Computed values

amorphous InGaZnO4 of low density (5.53 g/cm³), O atom (bonded to 2 In, 1 Ga and 1 Zn; 3.57 Å from the defect) at an O vacancy (charge 0; the missing O was bonded to 2 In and 2 Ga; nearest metals Ga at 1.7 Å, In at 1.8 Å, In at 2.4 Å, Ga at 2.5 Å and In at 3.3 Å); HSE06 on r²SCAN geometries (remark: such values missed their lab check; a learned potential made the glass); electric quadrupole coupling constant C_Q of the O-17 nucleus: 3.89 MHz